SiH3CH3 adsorbed on Ni-terminated δ-Ni2Si(100) (axes b < a < c) precovered with 13.4 Si per nm², slab cell with a surface area of 1.05 nm² / rev-vdW-DF2 / net adsorbate charge (Bader partitioning of the electron density): -0.03 e / work function shift upon adsorption: -0.17 eV / upper end of the adsorbate's harmonic vibrational spectrum: 3024 1/cm
slab model of the antipolar orthorhombic Pbca HfO2 (100) surface (free-standing, 6 cation layers), 2 adsorbed NH3 per face per 26 Å² surface unit cell, indices based on a 10.0 × 5.2 × 5.0 Å unit cell / r2SCAN+rVV10 (remark: not checked against measurements) / surface energy σ (mean of both faces, relative to the crystal and free NH3 at 0 K): 0.6 J/m² / E_form from bulk monoclinic P21/c and free molecular NH3 at 0 K: 176.5 meV per cation
reaction Hf(CH3O)(MeCp)2(CH3)* → Hf(CH3O)(MeCp)(CH3)* + (MeCp)* on Si-terminated HfSi(210) (axes b < c < a) / harmonic transition-state theory on RPBE//rev-vdW-DF2 (remark: DFT didn't follow the whole path) / log10 of the reverse rate constant in s⁻¹ at 300 °C, per site at unit coverages: -4.8 / log10 of the reaction probability per gas-surface collision at 300 °C: -18.0
TiC (#225), V_Ti–I complex, I coordinated by 6 C / r²SCAN (remark: rough, from a coarse k-mesh) / Ω_rel: 7.6 Å3
wurtzite Al0.67Sc0.33N with Mg on 8.33% of the cation sites and Si on 8.33% of the cation sites, stress-free, one quasi-random Al24Sc16Si4Mg4N48 cell, uniform polarization reversal through the layered hexagonal structure / HSE06 on r2SCAN+rVV10 geometries / calculated VBM–CBM gap (at the transition state): 2.8 eV
non-crystalline Ga-Zn oxide of metal composition Ga:Zn = 1:5, Zn atom (bonded to 4 O at 1.94 to 2.11 Å), pristine structure from quench run 6 / r²SCAN (remark: such values missed their lab check; a learned potential made the glass) / ⁶⁷Zn quadrupole coupling constant (C_Q): -18.7 MHz / EFG asymmetry parameter η: 0.76
hydrogen-terminated germanium (111) with one hydrogen atom on every surface atom, band of the Ge-H stretch of GeH bonded to three Ge (5 modes per cell) at the reacting site before the step Ge-H* + Hf(NMe2)4 → Ge-Hf(NMe2)3* + HNMe2, 1.2 nm² per periodic cell / rev-vdW-DF2 / intensity-weighted mean harmonic frequency: 1958 1/cm
SiH2Cl2 on Co/Si-terminated CoSi(100) with preadsorbed acac (2.6 nm⁻²), 1.56 nm² cell, acac: acetylacetonate / rev-vdW-DF2 (remark: it may split as it lands) / d_max(Cl-Si) within the adsorbate: 2.08 Å / d_max(Si-H) within the adsorbate: 1.48 Å
Cl_Se-substituted γ-InSe (R3m) at an Cl fraction of 3.12% on the Se site, 5.3×10²⁰ cm⁻³, layered bulk, ordered neutral dopant array, site with 3 nearest In in its layer's upper half along z, undoped-host r2SCAN+rVV10 cell, no SOC / LAK on r2SCAN+rVV10 geometries (remark: the same calculation in HSE06 missed its lab check) / calculated change in the gap between the host-like VBM and CBM on doping: -0.043 eV
elementary step CH3OH* → CH3* + OH* over silicon-terminated ZrSi2(021) indexed with c < a < b / rev-vdW-DF2 (remark: a lower path, on which other bonds change too, may exist) / d(C–O) at the transition state for the bond being cleaved: 2.10 Å / transition-state imaginary-mode wavenumber with immobile slab atoms, sign dropped: 411 1/cm / q_Bader(ads) at the TS: -0.52 e / ZPVE correction to the forward barrier height: -0.15 eV
the reaction CF3C(O)CC(CF3)O* → CF2C(O)CC(CF3)O* + F* on Al/Cu-terminated θ-CuAl2(101) / r2SCAN+rVV10//rev-vdW-DF2 (remark: not checked against measurements) / reaction energy relative to isolated adsorbed species, without coadsorbate interactions: -1.33 eV
MoSi2, (3 3 -2)-oriented surface, C11b structure, unreconstructed, vicinal to (110), lowest-energy step termination in PBEsol at midway chemical potentials, least-coordinated atom Si with 5 neighbours, 1 extra Si atom per period beyond the crystal and terraces / RPBE on rescaled PBEsol geometries (remark: not checked against measurements) / electron work function: 4.2 eV
amorphous In-Ga oxide (In:Ga = 1:5), O atom (bonded to 1 In and 2 Ga; 3.69 Å from the defect) at an O vacancy holding one H (charge -1; as H on metal; the missing O was bonded to 1 In and 2 Ga; nearest metals Ga at 1.8 Å, In at 2.1 Å, Ga at 2.1 Å, Ga at 3.4 Å and Ga at 3.6 Å) / HSE06 on r2SCAN geometries (remark: such values missed their lab check; a learned potential made the glass; metals trap two of the electrons, and in HSE06 such forms are almost never as stable as charge +1) / ¹⁷O quadrupole coupling constant (C_Q): 4.98 MHz
monoclinic P21/c Hf0.5Zr0.5O2 co-doped with La (9.38%) and P (9.38%) on the cation sublattice, relaxed lattice parameters and positions (zero stress), one Hf13Zr13La3P3O64 SQS, no configurational averaging / r²SCAN / εr^S (static, mean): 22.6 / smallest eigenvalue of the static εr tensor at zero strain change: 18.6 / intermediate principal static κ at fixed strain: 21.9 / largest principal low-frequency dielectric constant, clamped (fixed strain): 27.3
the aqueous oxidation of the In-As bond of In(OH)2(H2O)-AsH2 (a cluster model of InAs) by H2O2, no further explicit waters, etchant at 1 mol/L, multistep oxidation / r2SCAN-D4/SMD//B3LYP-D4 (remark: this method missed its lab check; B3LYP-D4 and ωB97M-V disagree, so the saddle may be misplaced; the metal has fewer neighbors than in many solids, so may react far more easily than its film; the metal may hold too few waters; ωB97M-V's barriers on metals are below measured ones) / Gibbs free energy barrier at 25 °C (largest rise from the reactants or any preceding minimum): 72.2 kJ/mol / per-bond log10 TST rate (rate in s⁻¹) for 1 M etchant at T = 25 °C: 0.1
4H-SiC (P63mc), Ag on Si's site, 4H polytype, charge -1, spin 1, on the hexagonal site of Si, about C3v symmetry, nucleus: C with 4 Si at 1.88 to 1.89 Å, 2.91 Å from the atom with the most spin, mean of 3 alike / PBEsol on HSE06 geometries / ¹³C Fermi contact term a: 3.19 MHz / axial component b of the carbon-13 hyperfine tensor (A∥ = a + 2b): 1.19 MHz / local spin population from Voronoi analysis: 0.021 electrons
bare Pd(111), ordered monolayer of the amine C10H6F17N (R-NH2 → RNH2*, R = 1H,1H,2H,2H-perfluorodecyl), 2.54 molecules per nm², 1 per cell / optB88-vdW on rev-vdW-DF2 geometries (remark: this kind of calculation missed its lab check; r2SCAN+rVV10's magnetism here may be an artefact; such changes were mostly too negative; noisy by about 0.05 eV) / work-function modification Δϕ due to the coating: -1.30 eV
amorphous HfO2 between TiN(001) electrodes, Hf atom (bonded to 5 O at 2.01 to 2.43 Å and 2 N at 2.12 to 2.50 Å; bonded to the added N; 2.6 Å into the amorphous HfO2 from the electrode's outer plane) at interstitial N (2.2 Å into the amorphous HfO2 from the electrode's outer plane) in a stack / LAK ΔSCF on r2SCAN geometries (remark: atoms' shifts narrowly missed their lab check; one small model of the interface; the stack has a lower, rebuilt form; includes a wider rearrangement of the stack; without the defect, a final state screened by an electron from the metal, up to 1 eV under the poorly screened one; the frozen core made Hf's shifts 21% too large in test molecules) / Hf 4f binding energy shift with respect to the same atom without the defect: 0.09 eV
zinc-blende GaP, point defect Ta_Ga, overall spin moment 0 μB when the defect charge is +2, 1 μB when it is +1 / HISS (remark: such values missed their lab check) / E_rel (q = +2, from the q = +1 geometry): 0.16 eV / Huang-Rhys parameter for charge state +2, from the relaxed geometry of charge state +1: 5.6 / effective phonon energy ħΩ in charge state +2, along the +2/+1 configuration coordinate: 26 meV / E_rel (q = +1, from the q = +2 geometry): 0.16 eV / Huang-Rhys parameter for charge state +1, from the relaxed geometry of charge state +2: 5.5 / effective phonon energy ħΩ in charge state +1, along the +2/+1 configuration coordinate: 27 meV
Mg in place of one Ru atom in the top plane of the Ru(10-11) surface / RPBE on rescaled rev-vdW-DF2 geometries (remark: the same calculation in rev-vdW-DF2 missed its lab check on pure metals) / substitution energy E_sub (Mg on the Ru site, elemental solid reference states): -0.93 eV / energy of the impurity at this site relative to the same kind of site 4.4 Å deep (negative means more stable here): -1.51 eV
gaseous ZnCl(OAc), name: (acetato)chlorozinc / binary-encounter-Bethe (BEB) theory on Hartree-Fock orbitals with an ωB97M-V threshold (remark: this method missed its lab check) / maximum total electron-impact ionization cross section: 12.0 Å²
an uncharged 180° domain wall in an SnS-type monolayer of PbGeSe2 (Ge and Se above, Pb and Se below), started between two rows, two walls per 10 cells / GGA-PBEsol (remark: not checked against measurements; the wall may be at a saddle, and functionals differ widely) / wall line energy γDW (negative values indicate a preference for stripes): 35.95 meV/Å / domain wall thickness from the maximum gradient between adjacent rows: 4.0 Å / max. polar off-centering between DWs divided by the monodomain value: 1.01
uncovered (111) face of copper, N atom (bonded to 2 C and Si) of intact adsorbed (di-sec-butylamino)silane, adsorbed at an areal density of 1.14/nm² / r2SCAN on r2SCAN+rVV10 geometries / ground-state Bader charge of N: -1.50 e / N Bader charge (core-hole state, incl. hole charge): -1.31 e / extra electrons in the adsorbate's Bader volumes with the core hole relative to the ground state (overestimate of charge transfer): 0.61
diamond cubic Si (#227), S_Si–Se_Si complex, charge +1, spin 1/2, about C3v symmetry, nucleus: S with 3 Si at 2.29 Å, part of the defect, 2.29 Å from the atom with the most spin / PBEsol on HSE06 geometries (remark: probably depends on the cell's size; sensitive to the k-mesh; the isotropic part lacks core polarization) / A_iso(³³S): 94.8 MHz / b(³³S) [A∥ = a + 2b]: 0.51 MHz